DFT results

tetragonal Lu1 Pd4 in I4/m was studied in r²SCAN+SOC (remark: doubtful: it includes the strain energy of another functional's geometry), where its formation energy equals -0.7 eV per atom.
A (0001) film of Sc4Pd2Ag (about 15 Å thick (on the ordered crystal's own axes), with Lu for the outermost Sc) was studied in HSE06 hybrid DFT, where its work function equals 2.6 eV.
Within DFT-LDA, an atomically thin sheet of orthorhombic Sn1 Te4 Zr1 in Cmc2$_{1}$ (2 layers) is found to have an ionization potential (IP) of 4.6 eV.
A Ta atom occupying a Ti lattice site (Ta$_\text{Ti}$) in cubic Ge1 Mn2 Ti1 in Fm$\bar{3}$m (1 in 8) was studied in DFT (PBEsol), where its density of states within about 0.4 eV of the Fermi energy equals 0.790 states/eV per atom, its spin polarization near the Fermi level equals -69.61 %, its net μ$_{spin}$ per cell equals 14.54 μ_B and its largest on-site spin moment equals 1.131 μ_B.
Within DFT (PBEsol), rhombohedral N1 Ti3(10$\bar{1}$0) surface in R$\bar{3}$c (4.4 Å film) is found to have a work function of 3.3 eV.
The (100) surface of GaAl4As4Sb in I-4m2 (6.1 Å film) was studied in DFT (PBEsol), where its surface energy per unit area equals 0.8 J/m^2.
Within r2SCAN meta-GGA, a La atom occupying an Y lattice site (La$_\text{Y}$) (next to 3 As and 3 Bi) in triclinic As2 Bi3 Sb1 Y6 in P$\bar{1}$ (1 in 18) is found to have a substitution energy E$_{sub}$ of -0.1 eV.
Within HISS, orthorhombic Au7 Ga2 Zn2(010) surface in Imm2 (18.5 Å film) is found to have a calculated energy band gap of 0.0 eV.
Within HSE06 hybrid DFT, a Ni atom occupying a Li lattice site (Ni$_\text{Li}$) in a sheet of H2 Li1 N1 (12.5% Ni) (remark: doubtful: the cells may differ in a second way, such as a distortion that only some of them made, so their differences needn't come from the stated change) is found to have an ionization potential (IP) of 4.0 eV.
An As atom occupying a Te lattice site (As$_\text{Te}$) in cubic Cs1 Hg1 Rb1 Te1 in F$\bar{4}$3m (1 in 8) was studied in DFT-LDA (remark: doubtful: differences from other cells or methods may come from unequal k-meshes, smearings or other settings), where its largest on-site spin moment equals 0.872 μ_B.
When CrSe2 (P-3m1) is measured, a = 3.399, c = 5.915 Å (octahedral coordination). Within rev-vdW-DF2, 1T-CrSe$_{2}$ is found to have a lattice parameter along the a axis of 3.487 Å, a c lattice constant of 5.633 Å, a ρ$_{calc}$ of 5.876 g cm⁻³, an average nearest-neighbor distance of 2.479 Å and a Cr–neighbour distance averaged over the 6 closest atoms of 2.479 Å.
tetragonal Hf2 Ni1 in I4/mcm was studied in DFT-LDA, where its density of states within about 0.2 eV of the Fermi energy equals 1.029 states/eV per atom.
A Ta atom occupying a Sc lattice site (Ta$_\text{Sc}$) (3-fold site) in hexagonal In1 N3 Sc4 in P6$_{3}$/mmc (1 in 24) was studied in r2SCAN meta-GGA (remark: doubtful), where its substitution energy E$_{sub}$ equals 1.5 eV.
Within HSE06 hybrid DFT, rhombohedral Cd1 Pb2 Se4 Sn1 in R$\bar{3}$m is found to have a lattice parameter along the a axis of 4.257 Å and a c lattice constant of 41.56 Å.
Within r2SCAN meta-GGA, hexagonal Co1 La1 Zn1(10$\bar{1}$0) surface in P$\bar{6}$2m (12.1 Å film) is found to have a calculated energy band gap of 0.0 eV.
rhombohedral Mo1 O2 Sc1(11$\bar{2}$0) surface in R$\bar{3}$m (9.1 Å film) was studied in DFT (PBEsol) (remark: doubtful: the cell isn't fully relaxed), where its density of states within about 0.2 eV of the Fermi energy equals 0.573 states/eV per atom.
Within PET-OMat-S (machine-learned potential), monoclinic La2 Ni1(110) surface in C2/m (3.5 Å film) is found to have a surface energy per unit area of 0.8 J/m^2.
monoclinic Cd1 Pb4 Se2 Te3 in Cm was studied in HSE06 hybrid DFT, where its formation energy equals -0.5 eV per atom.
Within HSE06 hybrid DFT, a N atom occupying an O lattice site (N$_\text{O}$) (site 1 of 3) in B-V$_{2}$O$_{5}$ (5% N) is found to have a lattice parameter along the a axis of 11.87 Å, a cell length b of 4.667 Å, a c lattice constant of 5.382 Å, a mean dopant–neighbour distance over the 2 closest atoms of 1.863 Å and a relative change in volume per atom of 1.239 %.
A thin (010)-oriented layer of Ag1 Au5 Sc6 (about 7 Å thick ({110} on the underlying cubic axes), with Li for the outermost Au) was studied in OFR2, where its work function equals 3.6 eV.
Within vdW-DF3-opt2, orthorhombic Mo6 Nb5 Ti1 in Immm (remark: doubtful: it includes the strain energy of another functional's geometry) is found to have a formation energy of -0.1 eV per atom.
Within DFT (PBEsol), a neutral I interstitial (I$_\text{i}$) in triclinic I10 Ru1 Y6 in P$\bar{1}$ (34-atom cell, from the pure elements) (remark: doubtful) is found to have a ΔE$_{f}$ of -0.7 eV.
Within HSE06 hybrid DFT, tetragonal ordered PdIn$_{0.5}$Ga$_{0.5}$(110) surface in P4/mmm (6.5 Å film) (remark: doubtful) is found to have a density of states within about 0.2 eV of the Fermi energy of 0.513 states/eV per atom.
Within r²SCAN+D4, an I atom occupying a Br lattice site (I$_\text{Br}$) in a sheet of At2 Br1 (1 in 12) (remark: doubtful) is found to have an ionization potential (IP) of 6.2 eV.
Within r2SCAN meta-GGA, a Mn atom occupying a Nb lattice site (Mn$_\text{Nb}$) in tetragonal Al3 Nb1 Pd2 in P4/mmm (1 in 4) is found to have a lattice parameter along the a axis of 2.955 Å, a c lattice constant of 10.23 Å, a mean dopant–neighbour distance over the 12 closest atoms of 2.856 Å and a relative change in volume per atom of -0.838 %.
tetragonal Mg2 Sc1 Y3(101) surface in P4/mmm (3.5 Å film) was studied in r2SCAN meta-GGA, where its density of states within about 0.2 eV of the Fermi energy equals 2.161 states/eV per atom.
orthorhombic B1 C1 Mo2(001) surface in Cmcm (9.1 Å film) was studied in BEEF-vdW (remark: doubtful: it includes the strain energy of another functional's geometry), where its surface energy per unit area equals 3.0 J/m^2.
An Al atom occupying a Mg lattice site (Al$_\text{Mg}$) (11-fold site) in hexagonal Ag4 Ba1 Mg6 in P$\bar{6}$m2 (1 in 18) was studied in r²SCAN+SOC, where its density of states within about 0.4 eV of the Fermi energy equals 0.498 states/eV per atom.
orthorhombic Cd1 Hg4 Se1 Te4(010) surface in Imm2 (4.6 Å film) was studied in r2SCAN meta-GGA, where its ionization potential (IP) equals 5.3 eV.
Substitutional Y (Y$_\text{Au}$) in cubic Au in Fm$\bar{3}$m (1 in 27) was studied in r²SCAN+rVV10 (remark: doubtful), where its substitution energy E$_{sub}$ equals -2.4 eV.
Within DFT (PBEsol), Pt substituting for Ni in RuNiCu8Al2 in P3m1 (1 in 4) is found to have a density of states within about 0.4 eV of the Fermi energy of 0.536 states/eV per atom.
tetragonal Al1 Cd2 Cu1 S4 in I$\bar{4}$ was studied in TASK, where its hole effective mass m$_{h}$* harmonically averaged over directions equals 1.002 m_e.